When Cd2Zr2P3Cl3 (C2/m) (+3% uniaxial strain along [001]) is calculated with HSE06@PBE, the calculated VBM–CBM gap is 1.37 eV.

When Ti2SiGe (Pmmm, #47) is calculated with GGA-PBEsol, the ΔE_f is -0.56 eV per atom.